{"compound": "adsorbed layer of H atoms on Mo(111)", "system": "slab area 1.2 × 10⁻¹⁴ cm² per cell", "method": "rev-vdW-DF2", "remark": "at best metastable in rev-vdW-DF2", "average formation energy per adsorbate with respect to H2 gas, 23.3 adsorbates/nm² [eV]": -0.33}
{"compound": "an adlayer of CHC on Si-terminated IrSi(011) (axes b < a < c)", "system": "1.57 nm² cell", "method": "rev-vdW-DF2", "remark": "not checked against measurements; the surface itself rearranges; lies above a mixture of thinner and denser layers in rev-vdW-DF2", "average formation energy per adsorbate at a coverage of 6.4 nm⁻², relative to gas-phase CH4 and H2 [eV]": 3.63, "average formation energy per adsorbate at a coverage of 11.4 nm⁻², relative to gas-phase CH4 and H2 [eV]": 3.97}
{"compound": "overlayer of N atoms on TiSi(210) (Si termination, b < c < a)", "system": "slab area 0.97 × 10⁻¹⁴ cm² per cell", "method": "optB88-vdW//rev-vdW-DF2", "remark": "not checked against measurements; the surface itself rearranges; the thin slab's top layer has slid", "average formation energy per adsorbate with respect to N2 gas, 14.4 adsorbates/nm² [eV]": -1.06}
{"compound": "an adlayer of TaCp on Al-terminated Al3Ta(110)", "system": "1.4 nm² cell", "method": "rev-vdW-DF2", "remark": "not checked against measurements", "average formation energy per adsorbed species at 0.7 per square nanometre, referred to solid tantalum and the gases CH4 and H2 [eV]": 5.01, "average formation energy per adsorbed species at 1.4 per square nanometre, referred to solid tantalum and the gases CH4 and H2 [eV]": 4.59, "average formation energy per adsorbed species at 2.9 per square nanometre, referred to solid tantalum and the gases CH4 and H2 [eV]": 4.65, "average formation energy per adsorbed species at 4.3 per square nanometre, referred to solid tantalum and the gases CH4 and H2 [eV]": 5.08}
{"compound": "adsorbed NH on the (211) surface of rhodium", "system": "slab area 1.07 × 10⁻¹⁴ cm² per cell", "method": "optB88-vdW//rev-vdW-DF2", "average formation energy per adsorbate at a coverage of 13.1 nm⁻², relative to gas-phase NH3 and H2 [eV]": 0.47, "average formation energy per adsorbate at a coverage of 15.0 nm⁻², relative to gas-phase NH3 and H2 [eV]": 0.56, "average formation energy per adsorbate at a coverage of 16.9 nm⁻², relative to gas-phase NH3 and H2 [eV]": 0.71}
{"compound": "an adlayer of atomic O on Si-terminated MnP-type RhSi(011) (axes b < a < c)", "system": "1.58 nm² cell", "method": "optB88-vdW//rev-vdW-DF2", "remark": "not checked against measurements; lies above a mixture of thinner and denser layers in rev-vdW-DF2", "average formation energy per adsorbate with respect to O2 gas, 2.5 adsorbates/nm² [eV]": -2.38}
{"compound": "adsorbed NH2 on the (110) surface of tungsten", "system": "slab area 1.14 × 10⁻¹⁴ cm² per cell", "method": "r²SCAN+rVV10//rev-vdW-DF2", "average formation energy per adsorbate at a coverage of 10.5 nm⁻², relative to gas-phase NH3 and H2 [eV]": -1.08, "average formation energy per adsorbate at a coverage of 12.3 nm⁻², relative to gas-phase NH3 and H2 [eV]": -0.91, "average formation energy per adsorbate at a coverage of 14.1 nm⁻², relative to gas-phase NH3 and H2 [eV]": -0.75}
{"compound": "adsorbed HCOO on the (211) surface of iridium", "system": "slab area 1.09 × 10⁻¹⁴ cm² per cell", "method": "r²SCAN+rVV10//rev-vdW-DF2", "remark": "lies above a mixture of thinner and denser layers in rev-vdW-DF2", "coverage-dependent average formation energy per adsorbate, θ = 6.4 nm⁻², relative to H2O, CH4 and H2 in the gas phase [eV]": 1.04}